DFT results

At the PBE+U level, orthorhombic RbLaCrO4 (Pbcm, no. 57) shows a largest local spin magnetic moment μ_spin of 2.080 μ_B.
According to PET-MAD-S 1.6 (machine-learned potential), orthorhombic WGe2SiO8 (Immm, no. 71) has a lowest zone-center optical phonon frequency (negative if imaginary) of 164.4 1/cm.
According to DFT-PBE, SnPbHf2O6 (Amm2) has a density of 8.801 g cm⁻³, an average nearest-neighbor distance of 2.090 Å, a lattice parameter along the a axis of 8.260 Å, a lattice parameter b of 5.889 Å, a cell parameter along the c axis of 6.042 Å and a mean distance between the lead site and the 5 closest atoms of 2.613 Å.
According to PET-OMat-S (machine-learned potential), hexagonal PrAuPb (P63/mmc, no. 194) has a volume of 27 Å^3/atom.
According to DFT-PBEsol, hexagonal La4MgOS6 (P63mc, no. 186) (ε_[0001] = +3%, uniaxial) has a calculated direct gap E_g,dir of 2.730 eV.
At the PBE+D3 level, InAgO (Cmme) shows a density of electronic states g(E) within roughly 0.4 eV on either side of the Fermi level of 0.138 states/eV per atom and a maximum zone-centre vibrational frequency of the computational cell of 434.1 1/cm.
At the DFT-r2SCAN level, rhombohedral Zr2CN (R-3m, no. 166) shows a density of electronic states g(E) within roughly 0.4 eV on either side of the Fermi level of 0.243 states/eV per atom and an energy per atom referenced to the P-3m1 atomic arrangement of -34.19 meV per atom.
At the LAK level, tetragonal ScAu2 (I4/mmm, no. 139) shows a volume of 19 Å^3/atom.
In the lab, unstrained ZrO2 (tetragonal, P42/nmc) shows a band gap of 5.8 eV. According to HSE06@PBE, t-ZrO2 (biaxially strained by -3.6% in the (110) plane, cell otherwise fixed) has a calculated bandgap energy of 5.9 eV.
Measurements on unstrained PbTiO3 (P4mm) find a density of 7.94 g/cm³. According to DFT-PBE, orthorhombic PbTiO3 (Amm2, no. 38) (biaxially strained by -3% in the (100) plane) has a lattice parameter along the a axis of 3.999 Å, a lattice parameter b of 5.528 Å, a cell parameter along the c axis of 5.690 Å, a density of 8.003 g cm⁻³, an average nearest-neighbor distance of 1.999 Å and a min. Pb–1NN distance of 2.460 Å.
At the DFT-PBE level, GeSi2N4 (Pm) (remark: doubtful: it includes the strain energy of another functional's geometry) shows an enthalpy of formation of -0.8 eV per atom.
According to vdW-DF-cx, orthorhombic KTlAl2Cl8 (Cmmm, no. 65) (remark: doubtful) has an orientationally averaged effective hole mass (harmonic average) of 2.362 m0.